First-principles data

At the r²SCAN+rVV10 level, SiH3(NEt2) adsorbed on bare cubic TaN(100), distorted (undissociated, 0.65 molecules/nm²) (remark: the thin slab distorts; the surface is metastable, as it has a lower form; at best metastable, as a reacted form is lower in r2SCAN+rVV10) shows a closest bonding distance of adsorbate N to surface Ta of 2.45 angstrom, a closest bonding distance of adsorbate H to surface Ta of 1.99 angstrom, a closest bonding distance of adsorbate Si to surface N of 1.74 angstrom, a largest change in Si-H bond length on adsorption of 0.187 angstrom, a largest change in Si-N bond length on adsorption of 0.095 angstrom and a largest change in C-N bond length on adsorption of 0.045 angstrom.